Formula & System & Method & Remark & Result \\
\hline
the reaction Al(N(CH3)2)2(Me-amd)* → Al(N(CH3)2)(Me-amd)* + N(CH3)2* on Al/Ir-terminated IrAl(110) & Me-amd: N,N'-dimethylacetamidinate & rev-vdW-DF2 & this method puts whole depositions too far uphill & reaction energy for separately adsorbed reactants and products -0.27 eV \\
COH* → CO* + H* step on the Si-terminated PtSi(011) slab (axes b < a < c) & - & RPBE//rev-vdW-DF2 & not checked against measurements; the surface itself rearranges & reaction energy for separately adsorbed reactants and products -1.28 eV \\
clean W(110) & reaction [C5H7O2]* + MoOF4 → F* + [C5H7O2]MoOF3* at a full inhibitor layer of acetylacetone (enol) (bound by Hacac → C5H7O2* + ½ H2; 2.7 per nm²), A = 1.48 nm² per cell & rev-vdW-DF2//r2SCAN+rVV10 & not checked against measurements & ΔE$_r$ for forming the adsorbed products from the non-interacting reactants 0.06 eV \\
the reaction Al(CH3)2* → Al(CH3)* + CH3* on Al-terminated Al3Ti(110) & - & rev-vdW-DF2 & this method puts whole depositions too far uphill & reaction energy for separately adsorbed reactants and products 0.07 eV \\